First-principles data

- ordered Ga0.25Al0.75As (space group #215): DFT (r2SCAN) G-modulus 45.5 GPa, elastic modulus (E) 113 GPa, Poisson's ratio (μ) 0.25, crystal density 4.09 g cm⁻³, bulk modulus −V(∂P/∂V) 74.9 GPa, universal anisotropy index (5G_V/G_R + K_V/K_R − 6) 0.49
- LaY2Al3 (space group P4/mmm): DFT (r2SCAN) G-modulus 35.6 GPa, elastic modulus (E) 89.2 GPa, Poisson's ratio (μ) 0.25, crystal density 4.44 g cm⁻³, bulk modulus −V(∂P/∂V) 59.9 GPa, universal anisotropy index (5G_V/G_R + K_V/K_R − 6) 2.9
- La2Zn2O5 (space group #62): DFT (r2SCAN) G-modulus 43.2 GPa, elastic modulus (E) 116 GPa, Poisson's ratio (μ) 0.34, crystal density 6.49 g cm⁻³, bulk modulus −V(∂P/∂V) 123 GPa, universal anisotropy index (5G_V/G_R + K_V/K_R − 6) 0.12
- V2W3Ru (space group #141): DFT (r2SCAN) G-modulus 126 GPa, elastic modulus (E) 329 GPa, Poisson's ratio (μ) 0.30, crystal density 14.2 g cm⁻³, bulk modulus −V(∂P/∂V) 281 GPa, universal anisotropy index (5G_V/G_R + K_V/K_R − 6) 0.08